Simulation summary

r²SCAN, harmonic predicts that LiNbO6W [R3, rhombohedral] has a lowest optical phonon at Γ (negative if imaginary) by r2SCAN of 127 cm⁻¹, a highest phonon at Γ without the LO shift by r2SCAN of 977 cm⁻¹, a lowest phonon among the waves that double the cell (negative if imaginary) by r2SCAN of 74 cm⁻¹, a most imaginary phonon (negative, or 0 if there is none) by r2SCAN of 0 cm⁻¹, a top of the phonon spectrum by r2SCAN of 985 cm⁻¹ and a mean phonon frequency by r2SCAN of 388 cm⁻¹.
r²SCAN, harmonic predicts that CuLaSi3 [I4mm, tetragonal] has a lowest optical phonon at Γ (negative if imaginary) by r2SCAN of 113 cm⁻¹, a highest phonon at Γ without the LO shift by r2SCAN of 351 cm⁻¹, a lowest phonon among the waves that double the cell (negative if imaginary) by r2SCAN of 57 cm⁻¹, a most imaginary phonon (negative, or 0 if there is none) by r2SCAN of 0 cm⁻¹, a top of the phonon spectrum by r2SCAN of 351 cm⁻¹ and a mean phonon frequency by r2SCAN of 196 cm⁻¹.
r²SCAN+rVV10, harmonic gives NNa2 [Fmm2, orthorhombic] a lowest optical phonon at Γ (negative if imaginary) by r2SCAN of -52 cm⁻¹, a highest phonon at Γ without the LO shift by r2SCAN of 1890 cm⁻¹, a lowest phonon among the waves that double the cell (negative if imaginary) by r2SCAN of -127 cm⁻¹, a frequency of the most imaginary phonon by r2SCAN with dispersion forces (negative, or 0 if there is none) of -127 cm⁻¹ and a top of the phonon spectrum by r2SCAN of 1890 cm⁻¹.
r²SCAN+rVV10, harmonic predicts that K2ThCl6 [P-62m] has a lowest optical phonon at Γ (negative if imaginary) by r2SCAN of 64 cm⁻¹, a highest phonon at Γ without the LO shift by r2SCAN of 266 cm⁻¹, a lowest phonon among the waves that double the cell (negative if imaginary) by r2SCAN of 32 cm⁻¹, a most imaginary phonon (negative, or 0 if there is none) by r2SCAN of 0 cm⁻¹, a top of the phonon spectrum by r2SCAN of 270 cm⁻¹ and a mean phonon frequency by r2SCAN of 148 cm⁻¹.